Calculated properties

amorphous InGaZnO4 quenched at 270 K/ps, O atom (bonded to 1 In, 1 Ga and 2 Zn at 1.89 to 2.31 Å), quenched sample no. 7, free of defects / HSE06 on r2SCAN geometries (remark: such values missed their lab check; a learned potential made the glass) / quadrupole coupling C_Q of ¹⁷O: -1.66 MHz